Within r2SCAN+U+rVV10, monoclinic MnPb$_{2}$BaBr$_{8}$ (space group P2/m) is found to have a mean atoms-in-molecules (AIM) charge on Ba of 1.58 e, a mean atoms-in-molecules (AIM) charge on Pb of 1.22 e, a mean atoms-in-molecules (AIM) charge on Mn of 1.38 e and a mean atoms-in-molecules (AIM) charge on Br of -0.68 e. cubic Co$_{2}$Mg$_{3}$Si (space group Fd$\bar{3}$m) was studied in r2SCAN, where its mean atoms-in-molecules (AIM) charge on Mg equals 1.46 e, its mean atoms-in-molecules (AIM) charge on Co equals -1.83 e and its mean atoms-in-molecules (AIM) charge on Si equals -0.71 e. Within r2SCAN, tetragonal Ga$_{4}$PtRh$_{3}$La$_{2}$ (space group P$\bar{4}$m2) is found to have a mean atoms-in-molecules (AIM) charge on La of 1.62 e, a mean atoms-in-molecules (AIM) charge on Rh of -1.02 e, a mean atoms-in-molecules (AIM) charge on Pt of -1.14 e and a mean atoms-in-molecules (AIM) charge on Ga of 0.24 e. Within r2SCAN, hexagonal Ru$_{3}$Zr$_{3}$Ge$_{2}$Si (space group P$\bar{6}$2m) is found to have a mean atoms-in-molecules (AIM) charge on Zr of 1.64 e, a mean atoms-in-molecules (AIM) charge on Ru of -0.90 e, a mean atoms-in-molecules (AIM) charge on Ge of -1.18 e and a mean atoms-in-molecules (AIM) charge on Si of 0.12 e. NdTe2 (space group P4/nmm) was studied in r2SCAN+rVV10, where its mean atoms-in-molecules (AIM) charge on Nd equals 1.73 e and its mean atoms-in-molecules (AIM) charge on Te equals -0.86 e. tetragonal OsLaSi$_{3}$ (space group I4mm) was studied in r2SCAN, where its mean atoms-in-molecules (AIM) charge on La equals 1.55 e, its mean atoms-in-molecules (AIM) charge on Os equals -1.92 e and its mean atoms-in-molecules (AIM) charge on Si equals 0.12 e. orthorhombic FeTaSi (space group Pnma) was studied in r2SCAN, where its mean atoms-in-molecules (AIM) charge on Ta equals 1.11 e, its mean atoms-in-molecules (AIM) charge on Fe equals -0.13 e and its mean atoms-in-molecules (AIM) charge on Si equals -0.98 e. Within r2SCAN+U+rVV10, tetragonal Cu$_{2}$K$_{3}$Br$_{2}$Cl$_{5}$ (space group I4/mmm) is found to have a mean atoms-in-molecules (AIM) charge on K of 0.87 e, a mean atoms-in-molecules (AIM) charge on Cu of 0.92 e, a mean atoms-in-molecules (AIM) charge on Br of -0.64 e and a mean atoms-in-molecules (AIM) charge on Cl of -0.63 e. Within r2SCAN, PdIn2Ga3 (space group P63/mmc) is found to have a mean atoms-in-molecules (AIM) charge on Pd of -0.66 e, a mean atoms-in-molecules (AIM) charge on In of 0.33 e and a mean atoms-in-molecules (AIM) charge on Ga of 0.00 e. orthorhombic RhNi$_{2}$Ca$_{2}$ (space group Immm) was studied in r2SCAN, where its mean atoms-in-molecules (AIM) charge on Ca equals 1.30 e, its mean atoms-in-molecules (AIM) charge on Ni equals -0.70 e and its mean atoms-in-molecules (AIM) charge on Rh equals -1.22 e. Within r2SCAN, monoclinic Zn$_{2}$AuZr$_{2}$ (space group C2/m) is found to have a mean atoms-in-molecules (AIM) charge on Zr of 1.34 e, a mean atoms-in-molecules (AIM) charge on Au of -1.51 e and a mean atoms-in-molecules (AIM) charge on Zn of -0.59 e. Within r2SCAN, hexagonal AlVNb$_{2}$B$_{8}$ (space group P6/mmm) is found to have a mean atoms-in-molecules (AIM) charge on Nb of 1.37 e, a mean atoms-in-molecules (AIM) charge on V of 1.32 e, a mean atoms-in-molecules (AIM) charge on Al of 2.35 e and a mean atoms-in-molecules (AIM) charge on B of -0.80 e. Cu9Au2Zn (space group P4/mmm) was studied in r2SCAN, where its mean atoms-in-molecules (AIM) charge on Cu equals 0.10 e, its mean atoms-in-molecules (AIM) charge on Au equals -0.59 e and its mean atoms-in-molecules (AIM) charge on Zn equals 0.24 e. tetragonal GaRu$_{5}$V$_{4}$ (space group P4/mmm) was studied in r2SCAN, where its mean atoms-in-molecules (AIM) charge on V equals 1.14 e, its mean atoms-in-molecules (AIM) charge on Ru equals -1.00 e and its mean atoms-in-molecules (AIM) charge on Ga equals 0.43 e. Within r2SCAN, Fe2Pd6B (space group Fm-3m) is found to have a mean atoms-in-molecules (AIM) charge on Fe of 0.82 e, a mean atoms-in-molecules (AIM) charge on Pd of -0.34 e and a mean atoms-in-molecules (AIM) charge on B of 0.40 e. monoclinic LaSb$_{2}$ (space group P2$_{1}$/c) was studied in r2SCAN+rVV10, where its mean atoms-in-molecules (AIM) charge on La equals 1.53 e and its mean atoms-in-molecules (AIM) charge on Sb equals -0.76 e.